Compound; Case; Functional; Remark; net GPC (Ru, 300 °C) [atoms/nm²]; net GPC (Ru, 400 °C) [atoms/nm²]
thermal ALD of ruthenium on Ru(10-11) with bis(ethylcyclopentadienyl)ruthenium as the precursor and H2O as the co-reactant; doses: 10 Pa for 2 s then 100 Pa for 10 s, with 5 s purges; a mean-field microkinetic model on optB88-vdW//rev-vdW-DF2 (worse than guessing on published processes); "this model missed its lab check; the model has no sink for the precursor's carbon, so any that stays limits growth; self-limited growth"; 1.3; 1.0